DFT results

## Sr2Ca2Sb2S in I4/mmm, no. 139
GGA-PBEsol results
elastic stiffness constant C13: 14.36 GPa
elastic stiffness constant C33: 93.52 GPa
elastic stiffness constant C44: 18.88 GPa
VRH Poisson's ratio: 0.232
vL (polycrystal): 4.388 km s⁻¹
speed of sound (shear waves, polycrystal): 2.592 km s⁻¹